According to r2SCAN, Pa3PuO8 (Pm-3m) has a net magnetic moment of 0.58 μB/atom. At the HSE06 level, Rb2UBr4F2 (No. 12) shows a computed band gap of 3.42 eV. At the r2SCAN level, La3Ni2Zn4 (No. 12) shows a mean Bader basin volume (La) of 23.2 Å³, a mean Bader basin volume (Ni) of 20.7 Å³ and a mean Bader basin volume (Zn) of 20.6 Å³. According to r2SCAN, La2Pd3ZnP4 (No. 115) has an interband ε2 (3 eV) of 13 and an interband ε2 (5 eV) of 8.7.